First-principles data

| Compound | Space group | Case | Functional | Remark | Total spin population on the N atoms [electrons] | Total spin population on the Si atoms [electrons] | Total spin population on the Ti atoms [electrons] |
|---|---|---|---|---|---|---|---|
| beta-Si₃N₄ | P6₃/m | Ti interstitial, charge state 0, S = 1, approximately C_i symmetry | PBEsol on HSE06 geometries | this charge is never the stable one | 0.33 | 0.17 | 1.50 |